DFT results

Crystal & Case & Functional & Remark & Result \\
\hline
reaction Ru(C2H5)Cp(CO)2* → Ru(C2H5)Cp(CO)* + CO* on Ru(0001) & - & optB88-vdW//rev-vdW-DF2 & this method puts whole depositions too far uphill & reaction energy for separately adsorbed reactants and products -0.60 eV \\
HCl on a Ge(100)-(2×1) slab whose dimers each hold one SH and one H, with all SH on the same side of the row & coverage 0.78 per nm², intact & r²SCAN+rVV10 & not checked against measurements & ΔE_ads (negative means binding) -0.34 eV \\
Si(100)-(2×1), with one Cl on each dimer atom & Cl atom (in Cl2MoO2; bonded to Mo; one of 2 alike) of reacted MoO2Cl2 (turned into Cl3MoO2 (with Cl from the slab, on Si)), coverage 0.85 per nm² & r²SCAN on r²SCAN+rVV10 geometries & other products may be lower; less sure, as electrons probably drifted into a level that the hole pulls down & final-state Bader charge of Cl, including the core-hole charge 0.10 e; increase in the adsorbate's Bader electron population with the core hole (an overestimate of the charge transfer) 0.48 \\
reaction Si2H6* → 2 SiH3* on Si-terminated NiSi2(111) precovered with 3.3 acac per nm² & 1.54 nm² cell, acac: acetylacetonate & rev-vdW-DF2 & this method missed its lab check on clean surfaces' barriers & activation energy from the adsorbed reactant 1.31 eV; transition-state energy relative to the separately adsorbed products 2.06 eV; transition-state energy referenced to the vapor-phase reactant 1.01 eV \\
gaseous CF3OH & name: trifluoromethanol & ωB97X-D3(BJ) & - & smallest carbon-fluorine bond distance 1.326 Å; max. C-F bond distance 1.346 Å; distance between the carbon and oxygen atoms 1.347 Å; distance between the oxygen and hydrogen atoms 0.965 Å \\
single Sc atom on free-standing monolayer 1H-WSe2 with a single W vacancy & where it lands from above & r²SCAN+rVV10 & this method missed its lab check & out-of-plane position relative to the sheet center plane 2.64 Å \\
OH-covered Cu2O(100) (5.6 bridging OH per nm²), a model for native Cu oxide & reaction C2H5O* + H2 → EtOH + H* at a full inhibitor layer of ethanol (bound by EtOH + OH* → C2H5O* + H2O; 5.6 per nm²), 1.43 nm² cell & rev-vdW-DF2//r²SCAN+rVV10 & r2SCAN+rVV10 missed its lab check on layers' densities and losses; the gaseous product is hardly bound there & reaction energy with the products still adsorbed, referenced to the separated reactants 0.72 eV \\
α-cristobalite SiO2(101) with 4.9 single Si-OH groups per nm² & reaction O-SiH(NMe2)2* + O3 → O-Si(NMe2)2(OOOH)* (oxidant's insertion; following O-H* + SiH(NMe2)3 → O-SiH(NMe2)2* + HNMe2; the grafted Si is bonded to one O of the surface), 1.63 nm² cell & r²SCAN+rVV10 & - & Si–O distance for the bond formed in the reaction, in the product 1.68 Å; H–O distance for the bond formed in the reaction, in the product 0.99 Å \\